Computed values

The complex formed by Si-site Al and a Si vacancy defect (AlSi–VSi) in 4H-SiC (hexagonal and quasi-cubic Si sites, net spin 1 μB at charge 0 and 2 μB at charge -1, metastable configuration at charge 0) was studied in HISS (remark: the same atoms are lower as another defect; may be a broken-symmetry spin state; the spin is unsure; the pair isn't bound at some charges; such values missed their lab check), where its E_em for electron capture at q = 0 (vertical, if radiative) equals 2.53 eV, its vertical absorption energy for exciting an electron from the defect at charge -1 to the conduction band equals 3.35 eV, its classical (Franck-Condon) emission energy for radiative hole capture at charge -1 equals 0.33 eV and its vertical photoionization energy for hole emission from charge state 0 equals 1.15 eV. As on O's site in bixbyite In2O3 [Ia-3] (net spin 1 μB at charge +4 and 0 μB at charge +3) was studied in HSE06 (remark: it has rearranged away from the named sites; one charge is never the lowest (negative U); such energies were too low in their lab check), where its E_em for electron capture at q = +4 (vertical, if radiative) equals 0.23 eV and its vertical absorption energy for exciting an electron from the defect at charge +3 to the conduction band equals 2.12 eV. The complex formed by N-site As and N-site As (AsN–AsN) in wurtzite GaN (M_tot = 1 μ_B at q = +1, M_tot = 0 μ_B at q = 0) was studied in HISS (remark: such values missed their lab check), where its E_em for electron capture at q = +1 (vertical, if radiative) equals 1.87 eV, its vertical absorption energy for exciting an electron from the defect at charge 0 to the conduction band equals 3.14 eV, its classical (Franck-Condon) emission energy for radiative hole capture at charge 0 equals 0.91 eV and its vertical photoionization energy for hole emission from charge state +1 equals 2.19 eV. Al-site Os (OsAl) in wurtzite AlN (M_tot = 2 μ_B at q = +3, M_tot = 1 μ_B at q = +2) was studied in HSE06 (remark: such energies were too low in their lab check), where its E_em for electron capture at q = +3 (vertical, if radiative) equals 4.39 eV and its vertical photoionization energy for hole emission from charge state +3 equals 1.20 eV. Interstitial H next to interstitial O in monoclinic HfO2 [P21/c] (net spin 1 μB at charge +2 and 0 μB at charge +1, in a metastable form at charge +1) was studied in HSE06 (remark: the pair isn't bound at some charges; one charge is only metastable; such energies were too low in their lab check), where its E_em for electron capture at q = +2 (vertical, if radiative) equals 3.21 eV. Within HSE06, C on O's site in MgO [Fm-3m] (net spin 0 μB at charge +4 and 1 μB at charge +3) (remark: it has rearranged away from the named sites; one charge is never the lowest (negative U); an unsure charge correction; such energies were too low in their lab check) is found to have an E_em for electron capture at q = +4 (vertical, if radiative) of 1.60 eV and a vertical photoionization energy for hole emission from charge state +4 of 4.94 eV. The complex formed by Zn-site Mg and a Zn vacancy defect (MgZn–VZn) in InGaZnO4 [P2/m] (cation-ordered structure, total magnetic moment 1 μB for q = +1 and 0 μB for q = 0) was studied in DD-r2SCAN (remark: one charge is never the lowest (negative U); such values missed their lab check), where its E_em for electron capture at q = +1 (vertical, if radiative) equals 0.56 eV, its vertical absorption energy for exciting an electron from the defect at charge 0 to the conduction band equals 3.66 eV, its classical (Franck-Condon) emission energy for radiative hole capture at charge 0 equals 0.42 eV and its vertical photoionization energy for hole emission from charge state +1 equals 3.53 eV. Within HISS, Ti-site Hg (HgTi) in tetragonal SrTiO3 [I4/mcm] (M_tot = 1 μ_B at q = +1, M_tot = 0 μ_B at q = 0, metastable state at q = +1) (remark: one charge is never the lowest (negative U); depends on the cell's size; may include a distortion of the host itself; such values missed their lab check) is found to have an E_em for electron capture at q = +1 (vertical, if radiative) of 1.41 eV, a vertical absorption energy for exciting an electron from the defect at charge 0 to the conduction band of 3.72 eV, a classical (Franck-Condon) emission energy for radiative hole capture at charge 0 of 0.33 eV and a vertical photoionization energy for hole emission from charge state +1 of 2.65 eV. The complex formed by Zr-site Y and an O vacancy defect (YZr–VO) in HfZrO4 [Pc] (O site, CN = 1 Hf + 2 Zr, ⟨d⟩ = 2.11 Å, M = 1 μB (q = 0) and 0 μB (q = -1), metastable geometry for q = -1) was studied in HSE06 (remark: the pair isn't bound at some charges; such energies were too low in their lab check), where its E_em for electron capture at q = 0 (vertical, if radiative) equals 0.32 eV and its vertical absorption energy for exciting an electron from the defect at charge -1 to the conduction band equals 2.09 eV. Within HSE06, the complex formed by Ga-site Li and an O vacancy defect (LiGa–VO) in monoclinic Ga2O3 (O site: 3-fold Ga coordination, mean distance 1.91 Å, Ga site: 6-fold O coordination, mean distance 2.00 Å, net moment 1 μB (q = -1) and 0 μB (q = -2), metastable geometry for q = -2) (remark: one charge is never the lowest (negative U); the host also self-traps holes; such energies were too low in their lab check) is found to have a classical (Franck-Condon) emission energy for radiative hole capture at charge -2 of 1.65 eV. Within HISS, the complex formed by a Ga vacancy defect and interstitial H (Vac_Ga–H_i) in zinc-blende GaAs (M_tot = 2 μ_B at q = 0, M_tot = 1 μ_B at q = -1) (remark: the spin is unsure; such values missed their lab check) is found to have an E_em for electron capture at q = 0 (vertical, if radiative) of 1.02 eV, a vertical absorption energy for exciting an electron from the defect at charge -1 to the conduction band of 1.61 eV, a classical (Franck-Condon) emission energy for radiative hole capture at charge -1 of 0.11 eV and a vertical photoionization energy for hole emission from charge state 0 of 0.70 eV. Li on Al's site in α-Al2O3 [R-3c] (net spin 0 μB at charge 0 and 1 μB at charge -1) was studied in HISS (remark: such values missed their lab check), where its E_em for electron capture at q = 0 (vertical, if radiative) equals 1.79 eV and its vertical photoionization energy for hole emission from charge state 0 equals 7.65 eV. Within DD-r2SCAN, Bi on B's site in cubic BAs [F-43m] (net spin 0 μB at charge +2 and 1 μB at charge +1) (remark: such values missed their lab check) is found to have an E_em for electron capture at q = +2 (vertical, if radiative) of 1.22 eV, a vertical absorption energy for exciting an electron from the defect at charge +1 to the conduction band of 1.39 eV, a classical (Franck-Condon) emission energy for radiative hole capture at charge +1 of 0.49 eV and a vertical photoionization energy for hole emission from charge state +2 of 0.66 eV. Interstitial Se in zinc-blende ZnSe [F-43m] (net spin 1 μB at charge +1 and 0 μB at charge 0) was studied in HSE06 (remark: such energies were too low in their lab check), where its E_em for electron capture at q = +1 (vertical, if radiative) equals 1.66 eV, its vertical absorption energy for exciting an electron from the defect at charge 0 to the conduction band equals 2.32 eV, its classical (Franck-Condon) emission energy for radiative hole capture at charge 0 equals 0.10 eV and its vertical photoionization energy for hole emission from charge state +1 equals 0.76 eV. Within DD-r2SCAN, O-site N (NO) in rhombohedral LaAlO3 [R-3c] (M_tot = 1 μ_B at q = +4, M_tot = 0 μ_B at q = +3) (remark: it has rearranged away from the named sites; such values missed their lab check) is found to have an E_em for electron capture at q = +4 (vertical, if radiative) of 3.65 eV and a vertical photoionization energy for hole emission from charge state +4 of 2.60 eV. Cu on Cd's site in zinc-blende CdTe [F-43m] (net spin 1 μB at charge 0 and 0 μB at charge -1) was studied in HISS (remark: such values missed their lab check), where its E_em for electron capture at q = 0 (vertical, if radiative) equals 1.48 eV and its vertical photoionization energy for hole emission from charge state 0 equals 0.36 eV.